single Cl-for-O substitution in an amorphous oxide with cation composition In:Ga:Zn = 2:3:1, at an O site originally bonded to Ga at 1.88 Å, Ga at 2.02 Å, Zn at 2.12 Å, In at 2.22 Å by DD-PBE0 (remark: a learned potential made the glass; not checked against measurements; one site in one model; includes a lasting rearrangement of the glass) → V_O filling energy per ½Cl2 (charge 0 vacant, +1 occupied, ε_F at the CBM, negative if energy is released) -1.57 eV, V_O filling energy per ½Cl2 (charge +2 vacant, +1 occupied, ε_F at the CBM, negative if energy is released) -1.92 eV
substitutional F on the O site in amorphous Ga-Zn-O (Ga:Zn = 5:1), at an O site originally bonded to Ga at 1.90 Å, Ga at 1.92 Å, Zn at 2.01 Å, Zn at 2.12 Å by DFT-r2SCAN (remark: a learned potential made the glass; not checked against measurements; one site in one model; includes a lasting rearrangement of the glass) → V_O filling energy per ½F2 (charge 0 vacant, +1 occupied, ε_F at the CBM, negative if energy is released) -4.73 eV
single F-for-O substitution in an amorphous oxide with cation composition In:Ga:Zn = 10:1:1, at an O site originally bonded to Ga at 1.86 Å, Ga at 1.87 Å, Zn at 1.97 Å by HISS (remark: a learned potential made the glass; not checked against measurements; one site in one model; includes a lasting rearrangement of the glass) → V_O filling energy per ½F2 (charge +2 vacant, +1 occupied, ε_F at the CBM, negative if energy is released) -4.73 eV